Simulation summary

Compound, Space group, Theory, Formation energy [eV per atom]
AlHg2CuSe4, No. 31, r²SCAN, -0.5